[r²SCAN] CdGePAs (I212121, orthorhombic) (remark: without LO-TO splitting): highest phonon wavenumber at q = 0 (without LO–TO splitting) = 355 cm⁻¹
[GGA-PBEsol] SrNa2SiS3Se (P1, triclinic), on the lattice of SrAg2SiS3Se: frequency of the lowest Γ-point optical mode (negative values denote imaginary frequencies) = 60.64 cm⁻¹